DFT results

[MACE-MPA-0 (machine-learned potential)] As5BiSb2Te6 in Pm, No. 6: mean atomic volume = 29.3 Å³/atom
[r2SCAN meta-GGA] Sc6Ru5Ag in Immm, (001) surface, 13.5 Å film: average nearest-neighbour interatomic distance = 2.735 Å, vertical distance between the film's topmost and bottommost nuclei = 11.48 Å, minimum nearest-neighbour distance = 2.686 Å
[DFT (PBEsol)] CuPd7Ag10 in P1, far pair: near-Fermi-level density of states (DOS, window half-width ≈ 0.4 eV) = 0.412 states/eV per atom
[r2SCAN meta-GGA] GeIrMg in P4/nmm, No. 129, (0 0 1) surface plane, 12.3 Å film: average nearest-neighbour interatomic distance = 2.603 Å, vertical distance between the film's topmost and bottommost nuclei = 9.719 Å, minimum nearest-neighbour distance = 2.528 Å
[PET-OMAD-S (machine-learned potential)] Ba2GaPt in R3m, No. 160 (remark: without LO-TO splitting): ω_max(Γ) = 170 1/cm
[DFT (PBEsol)] NiAs-type CuSn, Mg_Sn defect, 1 in 16: energy of substitution = -0.02 eV
[r²SCAN+SOC] Ga4Mg2Zn3 in Fmmm, No. 69, Cd_Ga defect, 1 in 16: near-Fermi-level density of states (DOS, window half-width ≈ 0.4 eV) = 0.307 states/eV per atom
[HSE06 hybrid DFT] Cu2SnTe3 in Imm2, No. 44, (1 0 0) surface plane, 8.6 Å film: calculated VBM–CBM gap = 0.00 eV
[MACE-MPA-0+D3(BJ) (machine-learned potential)] CdHgSTe in R3m, No. 160, neutral V_Te defect, 28-atom cell, from the pure elements: energy of formation = 1.38 eV
[vdW-DF-cx] FePd6Zn5 in C2/m, No. 12, neutral V_Zn defect (next to 8 Pd and 4 Zn), 24-atom cell, from the pure elements (remark: doubtful: it includes the strain energy of another functional's geometry): energy of formation = 1.96 eV
[r2SCAN meta-GGA] BaInO5Ta, slab cut parallel to the (110) plane, about 11 Å thick (on the ordered crystal's own axes): IP = 5.63 eV
[PET-OMat-S (machine-learned potential)] Co2Fe13Pt in P4/mmm, No. 123: B0 = 160 GPa
[HSE06 hybrid DFT] As4BeCdGe2 in I-4, No. 82, neutral Li_i defect, 32-atom cell: calculated maximum gap around the Fermi energy = 0.749 eV, calculated highest occupied to lowest unoccupied eigenvalue gap = 0.000 eV
[HSEsol] AgBPt2 in P21/m, No. 11, (1 0 0) surface plane, 11.2 Å film (remark: doubtful: it includes the strain energy of another functional's geometry): surface energy γ = 1.72 J m⁻²
[HSE06 hybrid DFT] BiGeO5Sb in Cm, No. 8: calculated VBM–CBM gap = 3.47 eV
[r2SCAN meta-GGA] CuGeZr in Pnma, No. 62, (0 0 1) surface plane, 14.6 Å film: average nearest-neighbour interatomic distance = 2.560 Å, vertical distance between the film's topmost and bottommost nuclei = 13.68 Å, minimum nearest-neighbour distance = 2.421 Å
[HISS] Cu3Sn in I4/mmm, No. 139, neutral C_i defect, 32-atom cell: near-Fermi-level density of states (DOS, window half-width ≈ 0.4 eV) = 0.214 states/eV per atom
[HSE06 hybrid DFT] AgAuMgSr in R3m, No. 160, (11-20) surface plane, 7.0 Å film (remark: doubtful: it includes the strain energy of another functional's geometry): surface energy γ = 0.70 J m⁻²
[r2SCAN meta-GGA] Cu5In in P-62m, No. 189: length of lattice vector a = 4.599 Å, lattice parameter c = 4.264 Å
[DFT (PBEsol)] AgGa10La2 in C2/m, No. 12 (remark: doubtful: it relaxed to a cell whose proportions differ from the given one's by over 8%): near-Fermi-level density of states (DOS, window half-width ≈ 0.4 eV) = 0.302 states/eV per atom
[PET-OMAD-S (machine-learned potential)] SSe5Sn5 in C2/m, No. 12: B0 = 44 GPa
[AM05] LuAlO3 in Pm-3m: directionally averaged hole effective mass (harmonic mean) = 0.724 mₑ
[HSE12s] Cd2S2Te3Zn3 in Cm, No. 8, In_Cd defect (next to 4 Te), 1 in 6: calculated maximum gap around the Fermi energy = 0.975 eV, calculated highest occupied to lowest unoccupied eigenvalue gap = 0.000 eV
[r2SCAN meta-GGA] CaRh5Y4 in P4/mmm, No. 123, (1 1 0) surface plane, 9.6 Å film: surface energy γ = 1.37 J m⁻²
[r²SCANh] polar orthorhombic HfO2 in Pca21, No. 29: calculated maximum gap around the Fermi energy = 5.786 eV, calculated highest occupied to lowest unoccupied eigenvalue gap = 5.786 eV [experiment: HfO2 (amorphous): band gap 5.7 eV (electron energy loss spectroscopy)]
[r2SCAN meta-GGA] GeMgMn in P4/nmm, No. 129: total magnetic moment per atom = 0.87 μ_B/atom
[PBEsol+DMFT] Al2CN5Ti8 in P-3m1, No. 164, O_N defect (site 3 of 3), 20% O: largest long-lived d-shell local moment in the paramagnetic state = 0.160 Bohr magnetons, max. d-shell μ_inst = 1.537 Bohr magnetons
[DFT-LDA] Al2Mo3W3 in R32, No. 155, (10-10) surface plane, 4.0 Å film: calculated VBM–CBM gap = 0.00 eV
[r2SCAN meta-GGA] B3InP4 in P-4m2, No. 115, Se_P defect (next to 4 B), 12.5% Se: near-Fermi-level density of states (DOS, window half-width ≈ 0.4 eV) = 0.193 states/eV per atom
[r2SCAN meta-GGA] AgAlCoTi in P4mm, No. 99, (1 1 0) surface plane, 8.0 Å film: near-Fermi-level density of states (DOS, window half-width ≈ 0.2 eV) = 0.595 states/eV per atom
[HSE06 hybrid DFT] SrPd2InSn in P4/nmm, (100) surface, 7.0 Å film: calculated VBM–CBM gap = 0.00 eV
[DD-r²SCANH] CaO12Sr3Zr4 in Pm, No. 6: calculated VBM–CBM gap = 6.19 eV